Simulation summary

Crystal  Space group  Case  Method  Remark  Result
InGaZnO4 (amorphous, low density, 5.53 g/cm³)  -  In atom (bonded to 5 O at 2.05 to 2.34 Å), defect-free, quenched sample 7  LAK on r2SCAN geometries  such values missed their lab check, which had only other elements; a learned potential made the glass  quadrupole coupling C_Q of ¹¹⁵In -271 MHz
amorphous In-Ga mixed oxide with a molar In-to-Ga ratio of 1:1  -  O atom (bonded to 3 In and 1 Ga; 3.98 Å from the defect) at interstitial H (charge -1; as H on metal; nearest metals In at 1.7 Å, In at 2.0 Å, Ga at 3.2 Å, Ga at 3.5 Å and In at 3.5 Å)  LAK on r2SCAN geometries  such values missed their lab check; a learned potential made the glass; usually not the lowest form at this charge; includes a lasting rearrangement of the glass  quadrupole coupling C_Q of ¹⁷O -1.59 MHz
Al(CH3)3* + MoOCl3* → Al(CH3)3Cl* + MoOCl2* on Mo(110)  -  -  RPBE//rev-vdW-DF2  this method puts whole depositions too far uphill; a pose with a barely broken bond is lower  reaction energy (each species adsorbed separately) 0.14 eV
bare Ru(0001) slab  -  reaction RuO4 → RuO3* + O* at a full inhibitor layer of 3-hexyne (bound by hexyne → C6H9* + ½ H2; 3.2 per nm²), less one molecule per cell,, 1.57 nm² cell  optB88-vdW//r2SCAN+rVV10  not checked against measurements; other bonds change too  reaction energy (from the separated reactants to the adsorbed products) -4.53 eV
atomic O adsorbed on bare α-quartz SiO2(0001), closed by siloxane bridges  -  coverage 0.70 per nm²  r2SCAN+rVV10  -  deformation energy of the surface 0.00 eV; interaction energy of the deformed adsorbate and surface -0.11 eV; nonlocal dispersion term of the adsorption energy -0.05 eV; zero-point energy change on adsorption 0.01 eV
(2×2)-O_fcc/Ir(111) at θ_O = 0.25  -  Ta atom (in Cl4Ta; bonded to 4 Cl, and to O and 2 Ir of the surface) of reacted TaCl5 (split into Cl4Ta (on Ir and O) and Cl (on Ir)), coverage 0.98 per nm²  PBEsol ΔSCF on r2SCAN+rVV10 geometries  its lab check passed, but had no case like this; its calibration, in a metal, may not carry over; other products may be lower; less sure for a transition metal in a compound  core-level Ta 4f7/2 binding energy (from the Fermi level, calibrated to one measured line) 24.05 eV
diamond cubic elemental silicon  Fd-3m  C at a substitutional site next to interstitial O (C_Si–O_i), charge 0, Cs symmetry, atom: the defect's C, with 4 Si as neighbours  r2SCAN meta-GGA  -  on-site force constant (stiffest axis, with all other atoms held) 17.8 eV/Å²; on-site force constant (middle axis, with all other atoms held) 14.5 eV/Å²; on-site force constant (softest axis, with all other atoms held) 12.4 eV/Å²
gaseous SiH2(PMe3)  -  name: dihydrido(trimethylphosphine)silicon  ωB97M-V//ωB97X-D3(BJ)  not checked against measurements; the ion is at best metastable; a dipole-bound anion wouldn't show in this basis  adiabatic electron affinity (the anion is in loosely held pieces) -0.38 eV
H atom loss from gaseous Ge(O)H to form GeO  -  -  r2SCAN-D4//ωB97X-D3(BJ)  not checked against measurements  bond dissociation energy at 0 K 0.85 eV
PH3 adsorbed on Si0.5Ge0.5(100)-(2×1), with one Cl on each dimer atom  -  coverage 0.82 per nm², intact  r2SCAN+rVV10  one random arrangement of the alloy  deformation energy of the surface 0.00 eV; deformation energy of the adsorbate 0.00 eV; interaction energy of the deformed adsorbate and surface -0.15 eV; nonlocal dispersion term of the adsorption energy -0.10 eV; zero-point energy change on adsorption 0.03 eV; highest harmonic wavenumber of the adsorbate 2413 cm-1
monoclinic HfO2 with a (122) twin boundary  -  -  DFT (PBEsol)  not checked against measurements; the cut leaves faces that lie above the crystal's plain ones  work of separation 2.20 J/m²
Sc-terminated ScSi(010) surface with one Sc atom at 2.6 Å depth replaced by B  -  axes c < a < b, B relaxes off the site  r2SCAN+rVV10 on rescaled rev-vdW-DF2 geometries  the same calculation in rev-vdW-DF2 missed its lab check on pure metals; metastable, as a structure with a displaced host atom lies over 1 eV lower; reference state: run without spin, though it may be magnetic  segregation energy (from the like site 4.8 Å deep, negative if this site is favored) 0.18 eV
α-PbO2-structured TiO2 with 1 Ti replaced by Al and 1 O replaced by Cl in a cell of 8 formula units  -  lowest arrangement found, stress-free, space group P1  r2SCAN+rVV10  not checked against measurements; the α-PbO2-type cell's phonons weren't tested  shortest lattice constant 4.599 Å; middle lattice constant 4.917 Å; longest lattice constant 5.570 Å; volume per formula unit 31.42 Å³; largest displacement from an ideal site 0.37 Å
PO on Co/Si-terminated CoSi(100)  -  -  rev-vdW-DF2  -  net Bader charge on the adsorbate -1.06 e; work function change on adsorption (one adsorbate per 1.17 nm²) 0.20 eV; highest harmonic wavenumber of the adsorbate 599 cm-1
neutral Ti atom interacting with a neutral Pd atom in vacuum  -  lowest electronic state found  scalar-relativistic r2SCAN  -  highest occupied orbital energy (0.25 Å apart) -4.24 eV; highest occupied orbital energy (0.3 Å apart) -7.34 eV; highest occupied orbital energy (0.35 Å apart) -6.47 eV; highest occupied orbital energy (0.4 Å apart) -5.21 eV; highest occupied orbital energy (0.45 Å apart) -2.34 eV; highest occupied orbital energy (0.5 Å apart) -2.70 eV
bare Rh(111)  -  C atom (bonded to H, 2 C and Hf; one of 5 alike) of intact adsorbed HfCp(NMe2)3, coverage 1.01 per nm²  r2SCAN ΔSCF on r2SCAN+rVV10 geometries  its lab check passed, but had no case like this; the hole is probably overscreened in this small cell; a charge-transfer final state, so the main line may lie higher  core-level C 1s binding energy (from the Fermi level, calibrated to one measured line) 285.15 eV